According to LAK on r2SCAN geometries, an O atom (bonded to 2 Ga and 1 Zn; 3.95 Å from the defect) at an O vacancy (charge +2; the missing O was bonded to 2 Ga and 2 Zn; nearest metals Ga at 2.2 Å, Ga at 2.4 Å, Zn at 2.5 Å, Zn at 2.8 Å and Ga at 3.4 Å) in amorphous Ga-Zn oxide (Ga:Zn = 5:1) (remark: such values missed their lab check; a learned potential made the glass) has a ¹⁷O quadrupole coupling constant (C_Q) of 4.91 MHz.

At the r²SCAN level, brittle cleavage parallel to the (101) crystallographic plane of tetragonal TiO2 (titania) (space group P42/mnm) (rutile-type structure, cut between atomic planes 0.97 Å apart, with O outermost on both sides) (remark: not checked against measurements; may depend on the slab's thickness) shows a Griffith work of fracture after relaxation in a 1×1 in-plane cell (both fracture surfaces together) of 2.52 J/m^2.

According to RPBE//r2SCAN+rVV10, the ligand transfer F* + SiCl3(CH3) → Cl* + SiFCl2(CH3), which hands Cl to a top Ga atom (originally bonded to 5 F) on fivefold site on the (01-12) surface of GaF3 (2.01 nm² cell) (remark: not checked against measurements; the ligand ends on another atom) has a ΔE (most strongly bound state found → separated products) of -0.29 eV.

At the HSE06 level, a Ta-for-Hf substitution paired with a Mg-for-Hf substitution in orthorhombic HfO2 (hafnia) (space group Pca21) (charge -2, spin 1/2, about C1 symmetry, nucleus: Hf with 7 O at 2.04 to 2.23 Å, 3.45 Å from the atom with the most spin) (remark: hardly checked against measurements for such a metal; the electron may be partly the host's own; the isotropic part lacks core polarization) shows a Hf-177 isotropic HFCC of 21.3 MHz and a dipolar ¹⁷⁷Hf hyperfine coupling constant T (A∥ = a_iso + 2T) of -0.45 MHz.

At the LAK ΔSCF on r2SCAN geometries level, an In atom (with a share of the trapped electrons; neighbours O at 2.14, 2.16 and 2.16 Å; H at 2.01 Å; nearest metal Zn at 2.76 Å; 1.71 Å from the defect) at an O vacancy holding one H (charge -1; as H on metal; the missing O was bonded to 4 In; nearest metals In at 1.7 Å, In at 2.4 Å, In at 2.5 Å, In at 2.5 Å and Zn at 2.8 Å) in amorphous indium zinc oxide with an atomic In:Zn ratio of 2:1 (remark: not checked against measurements; a learned potential made the glass; it may ionize in a larger cell; metals trap two of the electrons, and in HSE06 such forms are almost never as stable as charge +1; includes a lasting rearrangement of the glass; without the cell's charged background, about 0.2 eV higher per unit of positive charge) shows an In 3d XPS binding energy shift vs. the mean over In atoms in the defect-free film of -0.41 eV.

According to rev-vdW-DF2, the band of the antisymmetric deformation of CH3 bonded to N (12 modes per cell) at the reacting site before the step O-Mo(NMe2)3* → O-MoH(NMe2)2* + MeN=CH2 (earlier: Mo(NMe2)4 binds at O-H and loses NMe2 as HNMe2) on low-cristobalite SiO2(101) (single-silanol coverage: 4.9 nm⁻²) (1.6 nm² cell) (remark: not checked against measurements) has an IR intensity per cell with the field normal to the surface of 21 km/mol.

At the ωB97X-D3(BJ) level, the transition state for the gas-phase ligand-exchange reaction W(CH3)3F3 + Al(CH3)3 → W(CH3)4F2 + Al(CH3)2F (singlet path, step 2 of 2) shows an imaginary-mode wavenumber (magnitude) of 96 cm⁻¹ and an overall charge on the first reactant's atoms by Hirshfeld (stockholder) partitioning of -0.13 e.

At the harmonic transition-state theory on optB88-vdW//rev-vdW-DF2 level, the decomposition of SiH2CH3* into SiHCH3* and H* over Ni/Si-terminated NiSi(010) (lattice constants ordered b < a < c) (remark: the same calculation in rev-vdW-DF2 missed its lab check on barriers; a bond is so stretched that an adsorbate may be little more than its pieces; the path may not begin at the reactant's pose; no saddle, as the path falls straight to the products) shows a log10 of the forward rate coefficient in s⁻¹ at 200 °C of 12.4, a log10 of the forward rate coefficient in s⁻¹ at 300 °C of 12.6 and a log10 of the forward rate coefficient in s⁻¹ at 400 °C of 12.6.

According to harmonic transition-state theory on RPBE//rev-vdW-DF2, the dissociation of adsorbed Si2H6 to adsorbed SiH3SiH2 and H on Mo(110) with 2.3 preadsorbed acetylacetonate ligands per nm² (1.75 nm² cell, acac: acetylacetonate) (remark: an adsorbed state may be short-lived; the layer has a lower arrangement that the search missed; further bonds break past the saddle) has a log10 of the reverse rate constant in s⁻¹ at 300 °C, per site at unit coverages of 1.5.

At the optB88-vdW//rev-vdW-DF2 level, CH3 adsorbed on Ru(0001) with a precoverage of 9.8 CO nm⁻² (1.02 nm² cell) (remark: the same calculation in rev-vdW-DF2 missed its lab check on clean surfaces) shows a chemisorption or physisorption energy (negative if bound) of -1.98 eV and a shift in adsorption energy vs. the clean surface (positive if weaker) of 0.35 eV.

At the PBEsol on HSE06 geometries level, a Ga-for-Si substitution paired with a B-for-Si substitution in 4H-silicon carbide (space group P63mc) (4H polytype, charge -1, spin 1/2, on the hexagonal site of Si and the hexagonal site of Si, about C1 symmetry, nucleus: Ga with 4 C at 1.98 to 2.15 Å, part of the defect, 2.15 Å from the atom with the most spin) shows an e²qQ/h for ⁶⁹Ga of 36.5 MHz and an atomic spin population (Voronoi partitioning) of 0.052 electrons.

At the RPBE on rescaled rev-vdW-DF2 geometries level, substitutional Cu replacing one N atom at a depth of 4.3 Å beneath the TiN(100) surface (remark: the same calculation in rev-vdW-DF2 missed its lab check on pure metals; run without spin, though it may be magnetic) shows a substitutional formation energy of Cu on the N site relative to bulk Cu and NH3(g) − 3/2 H2 of 4.84 eV.

At the r²SCAN level, an In vacancy near the interface of pseudomorphic In0.5Ga0.5As on InP(001) (2.2 Å into the In0.5Ga0.5As from interface 1, at a site bonded to 4 As) (remark: one site in one model; a nearby site is lower; a lower state of another sort isn't counted; a broken-symmetry spin state; the same calculation in HSE06 missed its lab check) shows a U_eff = E(q+1) + E(q−1) − 2E(q) at q = -2 of 0.28 eV.

At the DD-RSH-CAM level, a K-for-Si substitution in tetragonal HfSiO4 (hafnium orthosilicate) (space group I41/amd) shows a K–O nearest-neighbour bond length for charge +3 of 2.33 angstrom, a displacement of K from the lattice site in charge state +3 of 1.27 angstrom, a K–O nearest-neighbour bond length for charge +2 of 2.26 angstrom, a displacement of K from the lattice site in charge state +2 of 1.43 angstrom, a K–O nearest-neighbour bond length for charge +1 of 2.25 angstrom and a displacement of K from the lattice site in charge state +1 of 1.42 angstrom.

According to LDA, antipolar orthorhombic (Pbca) Hf0.5Zr0.5O2 doped with 12.5 cat.% Ti (clamped to the polar phase's (111) plane at +2% biaxial strain, in its own lowest orientation, one quasi-random Hf14Zr14Ti4O64 cell) (remark: not checked against measurements) has an energy relative to the polar orthorhombic Pca2_1 film of -0.4 meV per formula unit.

According to RPBE, Mn diffusion along the Σ13 (431)[-111] symmetric tilt grain boundary in fcc Cu (remark: the same calculation in r2SCAN missed its lab check) has a relative energy of substitutional Mn, referenced to the most stable Mn state there of 0.00 eV, a relative energy of the substitutional Mn–vacancy pair on Cu sites, referenced to the most stable Mn state there of 0.12 eV and a relative energy of the Mn interstitial or interstitialcy, referenced to the most stable Mn state there of 0.20 eV.